Simulation summary

## YSc2AlN4 (space group Cmme)
r2SCAN meta-GGA results
mass per unit volume: 4.655 g cm⁻³
average nearest-neighbour interatomic distance: 2.201 Å
unit cell dimension a: 6.425 Å
lattice parameter b: 9.008 Å
unit-cell edge length c: 6.455 Å